DFT results

According to LDA, Sn4S7Se [No. 160] (-0.8% biaxial strain in the (10-10) plane) has a V/N of 23 Å3/atom. At the PET-OMAD-S+D3(BJ) (machine-learned potential) level, YScAlN3 [P3m1] shows a stiffness matrix element C44 of 128.9 GPa, a Poisson's ratio νH in the Hill approximation of 0.235, a speed of sound (longitudinal, polycrystalline) of 8.563 km s⁻¹, a shear sound speed (polycrystalline) of 5.041 km s⁻¹ and a ΘD (elastic) of 749.2 K.